Calculated properties

Formula & Space group & System & Theory & Site spin magnetisation (Voronoi-cell integration) [electrons] & N$_{s}$↑ − N$_{s}$↓ in the atom's PAW sphere [electrons] & net p-electron spin within the atom's projector augmented-wave sphere [electrons] & d-orbital spin population in the atom's PAW sphere [electrons] \\
\hline
monoclinic HfO2 & P21/c & C on O's site next to Lu on Hf's site, charge 0, spin 1/2, on the O site with 3 Hf at a mean 2.08 Å, about C1 symmetry, nucleus: Hf with 7 O at 2.04 to 2.24 Å, 3.14 Å from the atom with the most spin & HSE & 0.010 & 0.001 & 0.001 & 0.008 \\